Computed values

Crystal  Space group  Functional  ΔH_f [eV/atom]
Sr3Al2P4  #58  r2SCAN+rVV10  -1.17
Ca2MgBr6  #12  r2SCAN+rVV10  -2.09
MnFe3Pd12  #123  r2SCAN meta-GGA  -0.21
hcp Sc  P63/mmc  r2SCAN meta-GGA  0.00
CoPd2Pt9  #123  r2SCAN meta-GGA  -0.07
Ba4Pt3O9  #1  r2SCAN meta-GGA  -1.93
AgScUSe4  #74  r2SCAN+rVV10  -1.37
Ca3Au4Ga4  #71  r2SCAN meta-GGA  -0.65